[PBEsol+D3(BJ)] Al7NAs6 (R3): theoretical lowest direct bandgap = 1.404 eV
[PET-MAD-S 1.6 (machine-learned potential)] Cd₂SSe (No. 115): volume per atom = 27.0 Å3/atom
[PBEsol] HfSiGe₂O₈ (No. 65): enthalpy of formation = -2.35 eV per atom
[r2SCAN+rVV10] HgBi2 (P-3m1): mean density of states in a window of roughly ±0.4 eV centred on EF = 0.317 states/eV per atom
[r2SCAN] MgCd₃S₃Se (No. 156), P = 3 GPa: volume per atom = 24.4 Å3/atom
[r2SCAN] K₄Rb₂Au₄BrCl (No. 119) (remark: doubtful): average ε∞ = 4.574, orientationally averaged refractive index in the long-wavelength limit = 2.139
[CHGNet 0.3.0 (machine-learned potential)] Ba₂RuZnO₆ (No. 225), [111] axis strained uniaxially by -2% (remark: not the ground state): lowest ω_opt(Γ) (< 0 if imaginary) = -62.28 1/cm
[TM] A15 Mo₃Sn, under biaxial strain of -1% in the (001) plane: mean density of states in a window of roughly ±0.2 eV centred on EF = 0.587 states/eV per atom